{"formula": "In2Se3", "sg": "R-3m", "case": "at the lattice parameters of In2S3", "xc": "LDA (VWN)", "density of states within about 0.2 eV of the Fermi level [states/eV per atom]": 0.163}
{"formula": "Sr3Tl", "sg": "P4/mmm", "case": "at the lattice parameters of Sr3Al", "xc": "DFT (r2SCAN)", "mean distance to the nearest neighbour [Å]": 3.617, "mean distance from the Tl site to its 8 nearest neighbours [Å]": 3.469}